Calculated properties

gallium arsenide (space group #216), under equibiaxial tensile strain in the (111) plane, relaxed along the normal
functional: r2SCAN
volume strain ε_V at 0.8% in-plane biaxial strain: 1.3 %
volume strain ε_V at 2% in-plane biaxial strain: 3.2 %
volume strain ε_V at 4% in-plane biaxial strain: 6.5 %
volume strain ε_V at 6% in-plane biaxial strain: 9.9 %
volume strain ε_V at 8% in-plane biaxial strain: 13.2 %
volume strain ε_V at 10% in-plane biaxial strain: 16.8 %

Si (space group Fd-3m), ordered alloy with B on 1 of 16 Si sites, neutral Si15B cell of symmetry F-43m, in tension along [111], other stresses relaxed
functional: r2SCAN
dilatation at 1% applied strain in tension: 0.6 %
dilatation at 2.5% applied strain in tension: 1.4 %
dilatation at 5% applied strain in tension: 2.9 %
dilatation at 7.5% applied strain in tension: 4.6 %
dilatation at 10% applied strain in tension: 6.3 %
dilatation at 12.5% applied strain in tension: 8.4 %

AlN (space group P63mc), ordered alloy with Sc on 1 of 2 Al sites, wurtzite structure, neutral AlScN2 cell of symmetry P3m1, Sc fills whole (0001) planes, in shear on (10-10) along [-12-10], other stresses relaxed
functional: r2SCAN
volumetric strain at a shear strain of 1.4%: 0.0 %
volumetric strain at a shear strain of 3.5%: 0.0 %
volumetric strain at a shear strain of 7%: -0.2 %
volumetric strain at a shear strain of 10.5%: -0.5 %
volumetric strain at a shear strain of 14%: -1.0 %
volumetric strain at a shear strain of 16.5%: -1.6 %

tantalum (space group #229), under equibiaxial tensile strain in the (111) plane, relaxed along the normal
functional: r2SCAN
remark: past the first instability in r2SCAN
volume strain ε_V at 20% in-plane biaxial strain: 28.0 %
volume strain ε_V at 22% in-plane biaxial strain: 31.7 %
volume strain ε_V at 24% in-plane biaxial strain: 35.5 %
volume strain ε_V at 26% in-plane biaxial strain: 39.5 %
volume strain ε_V at 28% in-plane biaxial strain: 43.5 %
volume strain ε_V at 30% in-plane biaxial strain: 47.5 %

hafnia (space group #14), monoclinic baddeleyite phase, a < b < c, β = 100°, sheared on the (101) plane in the [010] direction, other stresses relaxed to zero
functional: r2SCAN
volumetric strain at a shear strain of 16.5%: 2.7 %
volumetric strain at a shear strain of 17.5%: 3.2 %